DFT results

## gaseous titanium tetraiodide (TiI4), Ti atom (bonded to 4 I), isolated molecule
HSE06 ΔSCF on r²SCAN+rVV10 geometries results
remark: less sure for a transition metal in a compound
shift in Ti 2p3/2 core ionisation energy relative to titanium attached to 4 Cl in TiCl₄ gas: -1.88 eV